DFT results

Task: estimate the DFT (LDA) result for YAg₂Au₂In [Imm2].
Answer: average nearest-neighbor distance around Au (CN = 6) 2.731 angstrom